Computed values

Q: What does DFT (PBEsol) give for the (10-10) surface of BaSrTe2 (space group R-3m) (8.3 Å film)?
A: The surface energy per unit area is 0.73 J/m².

Task: estimate the r2SCAN meta-GGA result for the (001) face of NiY3 (space group Pnma) (9.4 Å thick film) (remark: doubtful: it includes the strain energy of another functional's geometry).
Answer: surface energy per unit area 1.25 J/m²

Task: estimate the r2SCAN+SOC result for the (001) face of AsPtSb (space group P21/c) (9.4 Å thick film) (remark: doubtful: it includes the strain energy of another functional's geometry).
Answer: surface energy per unit area 0.85 J/m²

Task: estimate the DFT-LDA result for the (100) face of MgMnP (space group P4/nmm) (7.4 Å thick film) (remark: doubtful: it includes the strain energy of another functional's geometry).
Answer: surface energy per unit area 1.67 J/m²

Task: estimate the DFT-LDA result for the (100) face of rutile-type O2Si (4.2 Å thick film) (remark: doubtful: it includes the strain energy of another functional's geometry).
Answer: surface energy per unit area 1.62 J/m²
As measured, O2Si (amorphous) has a mean surface energy of 0.27 J/m² (surface enthalpy).

Q: What does r2SCAN+SOC give for the (001) face of AlW (space group P4/nmm) (11.6 Å thick film)?
A: The surface energy per unit area is 1.32 J/m².

Task: estimate the PET-MAD-S 1.6 (machine-learned potential) result for the (010) face of Ag2BaTe2 (space group Pnma) (4.6 Å thick film).
Answer: surface energy per unit area 0.40 J/m²

Q: What does r2SCAN meta-GGA give for the (110) face of MoNi2Zn (space group P4/mmm) (9.3 Å thick film)?
A: The surface energy per unit area is 2.42 J/m².

Q: What does HSE06 hybrid DFT give for the (010) surface of Ba2PtSi (space group Amm2) (5.0 Å film) (remark: doubtful: it includes the strain energy of another functional's geometry)?
A: The surface energy per unit area is 0.40 J/m².

Task: estimate the PET-OMat-S (machine-learned potential) result for the (11-20) surface of Cd3S2Te (space group P3m1) (6.4 Å film).
Answer: surface energy per unit area 0.26 J/m²

Task: estimate the r2SCAN+rVV10 result for the (11-20) surface of SrPdF6 (space group R-3m) (3.6 Å film).
Answer: surface energy per unit area 0.38 J/m²

Q: What does SevenNet-0 (machine-learned potential) give for the (0001) face of Au3Cu3Ga (space group P63/m) (4.5 Å thick film)?
A: The surface energy per unit area is 0.73 J/m².

Task: estimate the r2SCAN meta-GGA result for the (001) face of Au6BiSn2 (space group C2/c) (14.0 Å thick film).
Answer: surface energy per unit area 0.41 J/m²

Q: What does HSE06 hybrid DFT give for the (110) face of Ga2MnO4 (space group C2/m) (14.3 Å thick film) (remark: not the ground state)?
A: The surface energy per unit area is 0.95 J/m².

Task: estimate the DFT (PBEsol) result for the (10-11) face of Ag2Cu2In (space group R-3m) (5.0 Å thick film).
Answer: surface energy per unit area 0.81 J/m²

Task: estimate the HSE06 hybrid DFT result for the (010) face of AuCaSr2 (space group Pnma) (5.2 Å thick film) (remark: doubtful: it includes the strain energy of another functional's geometry).
Answer: surface energy per unit area 0.42 J/m²

Q: What does DFT (PBEsol) give for the (11-20) surface of Fe3Ga2 (space group R-3m) (6.1 Å film)?
A: The surface energy per unit area is 2.05 J/m².

Q: What does r2SCAN+rVV10 give for the (10-10) face of NiPtY (space group P-62m) (11.7 Å thick film) (remark: doubtful: it includes the strain energy of another functional's geometry)?
A: The surface energy per unit area is 1.94 J/m².

Task: estimate the MACE-MPA-0 (machine-learned potential) result for the (001) face of AuPd8Sn2 (space group Immm) (17.9 Å thick film).
Answer: surface energy per unit area 1.33 J/m²

Q: What does MACE-MPA-0+D3(BJ) (machine-learned potential) give for the (11-20) surface of Sr3NBi (space group P63/mmc) (10.9 Å film)?
A: The surface energy per unit area is 0.76 J/m².

Q: What does HSE06 hybrid DFT give for the (100) surface of MgHf2In3 (space group Cmmm) (6.2 Å film) (remark: doubtful: it includes the strain energy of another functional's geometry)?
A: The surface energy per unit area is 1.49 J/m².

Q: What does DFT (PBEsol) give for the (11-20) face of As2CuY2 (space group P63/mmc) (6.1 Å thick film)?
A: The surface energy per unit area is 1.45 J/m².

Task: estimate the PET-OMAD-S (machine-learned potential) result for the (001) face of AgNO3 (space group P21212) (10.2 Å thick film).
Answer: surface energy per unit area 0.20 J/m²

Q: What does DFT-LDA give for the (100) surface of SrIrPdGa2 (space group P4/nmm) (4.3 Å film) (remark: doubtful: it includes the strain energy of another functional's geometry)?
A: The surface energy per unit area is 1.20 J/m².

Q: What does MACE-MPA-0 (machine-learned potential) give for the (100) face of CoGa2 (space group I4/mmm) (5.9 Å thick film)?
A: The surface energy per unit area is 1.15 J/m².

Q: What does PET-OMat-S (machine-learned potential) give for the (100) surface of Y2Au2Pb (space group P42/mnm) (7.9 Å film) (remark: doubtful)?
A: The surface energy per unit area is 0.96 J/m².

Q: What does r2SCAN meta-GGA give for the (010) face of BaCuLaS3 (space group P21/m) (6.1 Å thick film)?
A: The surface energy per unit area is 0.81 J/m².

Task: estimate the SG4 result for the (101) surface of Ta4NbW5 (space group P4/mmm) (9.4 Å film) (remark: doubtful: it includes the strain energy of another functional's geometry).
Answer: surface energy per unit area 3.82 J/m²

Task: estimate the r2SCAN+D3(BJ) result for the (110) surface of monoclinic HfO2 (space group P21/c) (10.8 Å film).
Answer: surface energy per unit area 1.83 J/m²

Task: estimate the HSE12s result for the (100) face of PtRh2 (space group Pnma) (10.8 Å thick film) (remark: doubtful: it includes the strain energy of another functional's geometry).
Answer: surface energy per unit area 2.27 J/m²

Q: What does PET-OMat-S (machine-learned potential) give for the (110) face of AgAuSc (space group I4mm) (7.4 Å thick film)?
A: The surface energy per unit area is 1.02 J/m².

Task: estimate the r2SCAN+SOC result for the (100) face of Ag5La4Pd2 (space group P2/m) (7.4 Å thick film) (remark: doubtful: it includes the strain energy of another functional's geometry).
Answer: surface energy per unit area 1.07 J/m²